DFT results

formula; symmetry; system; method; result
CdZn7O8; Pmm2; neutral O vacancy (site 2 of 5), 32-atom cell; r²SCAN; "average nearest-neighbor outward relaxation at the defect site -0.180 angstrom; maximum host-atom displacement 0.256 angstrom"
Ga4In3PAs6; Cm, No. 8; silicon on the gallium site (site 3 of 4), 1/12 substitution; r²SCAN; "lattice constant a 7.146 angstrom; lattice constant b 4.137 angstrom; c 23.71 angstrom; average nearest-neighbor distance at the 4-coordinate dopant site 2.426 angstrom; relative change in mean atomic volume 0.402 %"